- rhombohedral Br1 Cs1 I1 K1 in R3m, +2% uniaxial strain along [0001], other dimensions held: PBEsol calculated band gap 3.75 eV
- Ni2CuSb in Fm-3m: LDA energy of formation -0.13 eV per atom
- monoclinic Al1 In1 S2 in C2/c: PBEsol calculated band gap 0.38 eV
- trigonal B2 Ga4 P1 Sb5 in P3m1: PBEsol elastic constant C44 36.72 GPa, Poisson's ratio (Hill average) 0.240, Vickers hardness (empirical estimate) 6.376 GPa, longitudinal speed of sound in a polycrystal 4.708 km/s, transverse speed of sound in a polycrystal 2.752 km/s, elastic Debye temperature 318.0 K
- orthorhombic Ge1 Si2 Ti2 V1 in Cmmm: MACE-MPA-0 (machine-learned potential) energy of formation -0.38 eV per atom
- tetragonal Co2 Hf1 Si2 in I4/mmm: r2SCAN resistivity times mean free path, ρλ (along c) 8.518 10⁻¹⁶ Ω m²
- monoclinic Cl6 Nb2 Zn1 in C2/m, on the lattice of Nb2CdCl6: rVV10 (remark: without LO-TO splitting) top optical phonon 329 cm⁻¹
- Co2NiAl in P4/mmm, at 6 GPa: r2SCAN+SOC net moment 0.77 μB per atom
- monoclinic As1 Au1 K1 Rb1 in P21/m: r2SCAN (remark: doubtful) mean electronic relative permittivity 6.211, long-wavelength refractive index (mean over directions) 2.492
- triclinic Ag1 Cu1 O3 S1 V1 in P1: MACE-MPA-0 (machine-learned potential) lowest optical phonon at the zone centre (negative if imaginary) 42.00 cm⁻¹
- trigonal Mo1 S3 Te1 Zr1 in P3m1, at 4 GPa: rVV10 volume 20.5 Å³ per atom
- triclinic In2 P2 S2 Se3 Te3 in P1: PBEsol (remark: doubtful) mean electronic relative permittivity 9.900, long-wavelength refractive index (mean over directions) 3.146